DFT-PBEsol gives monoclinic Co2CuIn (Cm) a net spin moment of 0.65 μ_B/atom.
WC gives a 2D slab of Bi2S3 an E_vac − E_VBM of 6.37 eV.
DFT-PBE predicts that orthorhombic CoNiPtRu (Pmmm) (remark: doubtful) has a ΔH_f of 0.09 eV/atom.
WC predicts that Y2InGaO6 (P-6m2) (+1% uniaxial strain along [1-100]) has a theoretical lowest direct bandgap of 2.571 eV.